First-principles data

beta-Y$_2$NCl$_3$
functional: HSE06
calculated band-gap energy: 3.10 eV

monoclinic C$_8$H$_5$NO$_5$ (No. 14)
functional: HSE06
calculated band-gap energy: 3.04 eV

orthorhombic K$_2$PbI$_4$ (potassium lead iodide) (No. 65)
functional: HSE06
calculated band-gap energy: 3.68 eV

tetragonal Fr$_2$CrF$_5$ (francium chromium fluoride) (No. 123)
functional: r²SCAN+U
calculated band-gap energy: 3.12 eV

monoclinic PtTeICl (No. 11)
functional: HSE06
calculated band-gap energy: 0.62 eV

Ba4Ag2O (P21/m)
functional: HSE06
calculated band-gap energy: 0.00 eV

orthorhombic PdAsS (No. 29)
functional: HSE06
calculated band-gap energy: 0.00 eV

rhombohedral CaCrAs$_2$ (calcium chromium arsenide) (No. 166)
functional: HSE06
calculated band-gap energy: 0.00 eV

cubic Y$_{12}$Pd$_6$Al intermetallic (No. 204)
functional: r²SCAN
calculated band-gap energy: 0.00 eV

orthorhombic CaO$_2$ (calcium oxide) (No. 71)
functional: HSE06
calculated band-gap energy: 4.13 eV

cubic Fr$_2$NaAsF$_6$ (No. 225)
functional: HSE06
calculated band-gap energy: 5.96 eV

tetragonal Sc$_4$CoRu intermetallic (No. 97)
functional: r²SCAN
calculated band-gap energy: 0.00 eV

monoclinic C$_8$H$_4$Br$_3$N (No. 14)
functional: HSE06
calculated band-gap energy: 3.86 eV

UOBr2 (Cm)
functional: HSE06
calculated band-gap energy: 2.47 eV

orthorhombic BaAu$_2$Zn$_4$ intermetallic (No. 62)
functional: r²SCAN
calculated band-gap energy: 0.00 eV

tetragonal Ti$_2$Fe$_5$SiB$_2$ (No. 127)
functional: HSE06
calculated band-gap energy: 0.00 eV

triclinic RbTiSeS$_2$ (No. 2)
functional: HSE06
calculated band-gap energy: 1.55 eV

cubic SrEuNiWO$_6$ (No. 216)
functional: r²SCAN+U
calculated band-gap energy: 0.52 eV

monoclinic Na$_2$PdH$_2$F$_8$ (No. 12)
functional: r²SCAN
calculated band-gap energy: 2.53 eV

alpha-FeSO$_4$ (No. 63)
functional: HSE06
calculated band-gap energy: 3.94 eV

monoclinic CaEu$_2$B$_{10}$O$_{19}$ (No. 5)
functional: HSE06
calculated band-gap energy: 2.50 eV

rhombohedral Pu$_2$PCl$_2$ (No. 166)
functional: r²SCAN+rVV10
calculated band-gap energy: 0.00 eV

orthorhombic PdCu$_{14}$Si (palladium copper silicide) (No. 38)
functional: r²SCAN
calculated band-gap energy: 0.00 eV

orthorhombic Mn$_6$Co$_5$Ga intermetallic (No. 65)
functional: r²SCAN
calculated band-gap energy: 0.00 eV

orthorhombic TaCl$_2$F$_2$ (No. 71)
functional: HSE06
calculated band-gap energy: 3.09 eV

C10H14O2 (P21/c)
functional: HSE06
calculated band-gap energy: 4.40 eV

monoclinic C$_{12}$H$_{12}$Cl$_4$Cu$_2$N$_6$ (No. 15)
functional: HSE06
calculated band-gap energy: 2.87 eV

monoclinic NaCdZr$_2$F$_{11}$ (sodium cadmium zirconium fluoride) (No. 12)
functional: HSE06
calculated band-gap energy: 8.27 eV

PtSe (P42/m)
functional: r²SCAN
calculated band-gap energy: 0.31 eV

trigonal Rb$_3$YSb$_2$O$_6$ (No. 164)
functional: HSE06
calculated band-gap energy: 3.86 eV

orthorhombic MoOBr$_2$ (No. 71)
functional: HSE06
calculated band-gap energy: 0.00 eV

tetragonal Nb$_5$Au$_2$ intermetallic (No. 139)
functional: r²SCAN
calculated band-gap energy: 0.00 eV